[DFT (r2SCAN)] α-SrSiO3 (space group C2/c), (11-1) facet, half a plane of O termination above SiO, half a plane of O and Sr: outward relaxation of surface O atoms relative to the slab center = -0.16 Å
[r2SCAN+rVV10] C4H6ClCuN10 (space group P2/c), (100) facet, H termination above N: outward relaxation of surface H atoms relative to the slab center = 0.00 Å